At the TASK level, Sr3BeN2O (space group P4/mmm) shows a mean electron effective mass of 0.61 m_e.
According to OFR2, Na2PtS2 (space group Immm) (remark: doubtful) has a mean electron effective mass of 0.41 m_e.
At the r2SCAN+D3(BJ) level, Cd6SeTe5 (space group R3) shows a mean electron effective mass of 0.09 m_e.
According to mBJ, Al2NP (space group Pmn21) (remark: doubtful) has a mean electron effective mass of 0.34 m_e.
According to WC, CuAlSSe (space group Cc) has a mean electron effective mass of 0.16 m_e.
At the DFT (LDA) level, K2LiOCl (space group P4/mmm) shows a mean electron effective mass of 0.44 m_e.
At the DFT-r2SCAN level, Ag4Sn2Se3STe2 (space group P1) shows a mean electron effective mass of 0.06 m_e.
At the HSEsol+SOC level, In3AlSb2As2 (space group C2) shows a mean electron effective mass of 0.05 m_e.
At the BEEF-vdW level, AlInSSe2 (space group Cc) shows a mean electron effective mass of 0.25 m_e.
According to DFT-r2SCAN, KVBr6 (space group C2/m) (remark: doubtful) has a mean electron effective mass of 2.08 m_e.
According to DFT-PBEsol, BaSnF4 (space group P4/mmm) has a mean electron effective mass of 0.52 m_e.
According to DFT (LDA), dimagnesium iron hexahydride (Mg2FeH6) (space group Fm-3m) (at 5 GPa) has a mean electron effective mass of 0.85 m_e.
At the mTASK level, PbCdSe2 (space group R-3m) shows a mean electron effective mass of 0.20 m_e.
At the SCAN level, LiIrTe2 (space group P63/mmc) shows a mean electron effective mass of 0.47 m_e.
According to r2SCAN+D3(BJ), CuAgN2C2O2 (space group C2/m) has a mean electron effective mass of 1.20 m_e.
At the r2SCAN+D3(BJ) level, KNaYScSe4 (space group P2/m) (remark: doubtful) shows a mean electron effective mass of 0.69 m_e.